First-principles data

Ge₇Si₃ in I4̄m2, neutral silicon-site vacancy (site 1 of 2), 50-atom supercell / DFT-HSE06 / computed energy gap between occupied and unoccupied states: 0.000 eV
Sb₂Se₃, substitutional tellurium impurity at the selenium site (site 1 of 2) in a sheet, 1-in-18 replacement / DFT-r2SCAN (remark: doubtful: the result may have an error that comes from the set-up or the analysis) / valence band maximum below the vacuum level: 5.11 eV
HfZrBiSb in P-3m1, (11-20) surface, 10.3 Å film / HSE12s / work function Φ: 3.97 eV
AgCuF₆ in P312, neutral fluorine-site vacancy, 24-atom supercell / DFT-HSE06 (remark: doubtful) / total magnetic moment per cell: 1 Bohr magnetons / maximum site-projected spin moment: 1.160 Bohr magnetons
H₂P₂ZrO₆ in P3̄, isolated sheet, 2L / DFT (LDA) / valence band maximum below the vacuum level: 6.98 eV
Ruddlesden–Popper Sr₃Ti₂O₇ in I4/mmm, substitutional molybdenum impurity at the titanium site, 1-in-4 replacement / DFT-PBEsol / a-axis length: 3.902 Å / unit-cell parameter c: 20.35 Å / average nearest-neighbor distance at the 6-coordinate dopant site: 1.966 Å / volumetric strain based on volume per atom: 1.055 %
Ba₂Pt₃PdZn₄ in P4̄m2, neutral zinc-site vacancy (site 2 of 3), 30-atom supercell / r²SCAN+SOC / density of states within about 0.4 eV of the Fermi energy: 0.303 states/eV per atom
MnNi₃Zn₂ in P4/mmm, substitutional indium impurity at the zinc site, 1-in-8 replacement / DFT-r2SCAN / density of states within about 0.4 eV of the Fermi energy: 0.432 states/eV per atom / spin polarization near EF: -19.69 % / total magnetic moment per cell: 21.07 Bohr magnetons / maximum site-projected spin moment: 3.801 Bohr magnetons
Rb₂NbSeCl₅ in I4mm / PBEsol+DMFT / highest long-lived on-site d-electron moment in the paramagnetic (PM) phase: 0.037 Bohr magnetons / largest instantaneous d-shell magnetic moment: 1.564 Bohr magnetons
Zr₁₁ScNb₂Rh₁₀ in Cm / DFT-PBEsol / density of states within about 0.4 eV of the Fermi energy: 0.734 states/eV per atom
PdPt₅B₄ in C2 / DFT-PBEsol / enthalpy of formation: -0.24 eV atom⁻¹
Cu₂O in Pn3̄m, substitutional bismuth impurity at the copper site, 1-in-16 replacement / SCAN+rVV10 (remark: doubtful: the moment doesn't fit the electron count, so bands are partly filled on this k-mesh) / total magnetic moment per cell: 1.631 Bohr magnetons / maximum site-projected spin moment: 0.280 Bohr magnetons
Y₂Sb in I4/mmm, substitutional bismuth impurity at the antimony site, 1-in-10 replacement / DFT-PBEsol / density of states within about 0.4 eV of the Fermi energy: 1.037 states/eV per atom
ReAl12 in Im-3, (001) surface, 7.5 Å film / DFT-r2SCAN / mean nearest-neighbour distance: 2.643 Å / separation of the film's two opposite outermost atomic planes: 6.248 Å / closest atom–atom distance: 2.593 Å
IrAl3 in P63/mmc, (0001) surface, 3.9 Å film / r²SCAN+rVV10 (remark: doubtful: it includes the strain energy of another functional's geometry) / surface formation energy: 1.95 J/m2
EuZnSbF, (100) slab, thickness ~8 Å, As replacing the outermost Sb atoms / DFT-HSE06 / net spin moment: 1.75 μB per atom
CuSiO₃ in Pmma / DFT-HSE06 (remark: not the ground state) / computed energy gap between occupied and unoccupied states: 3.801 eV / maximum site-projected spin moment: 0.777 Bohr magnetons
Ca₅Mg in P4/mmm / SevenNet-l3i5 (machine-learned potential) (remark: doubtful: it relaxed to a cell whose proportions differ from the given one's by over 8%; without LO-TO splitting) / top zone-centre optical mode: 182 cm⁻¹
Co₄Pt in I4/m / PET-OMat-S (machine-learned potential) / Hill-averaged shear modulus GH: 85.39 GPa / aggregate Young's modulus Y (VRH): 215.1 GPa / c11: 242.4 GPa / c12: 88.86 GPa / c13: 117.0 GPa / c33: 210.4 GPa
Zr₂GaN in R3m, neutral gallium-site vacancy, 28-atom supercell / DFT-r2SCAN / density of states within about 0.4 eV of the Fermi energy: 0.457 states/eV per atom
InBi in P4/nmm, substitutional arsenic impurity at the bismuth site, 1-in-16 replacement / DFT-r2SCAN (remark: doubtful: it relaxed to a cell whose proportions differ from the given one's by over 8%) / density of states within about 0.4 eV of the Fermi energy: 0.295 states/eV per atom
Cd₂Hg₂STe₃ in R3m, (112̄0) slab, 9.0 Å slab / DFT-HSE06 / computed electronic band gap: 1.70 eV
Hf9Zr3N5F in Cm, middle pair / optB88-vdW / density of states within about 0.4 eV of the Fermi energy: 0.610 states/eV per atom
Ga₃Se₂S in P3m1, substitutional arsenic impurity at the selenium site (site 4 of 4), 1-in-12 replacement / HSE06+D3(BJ) (remark: doubtful: it includes the strain energy of another functional's geometry) / substitution energy: 1.96 eV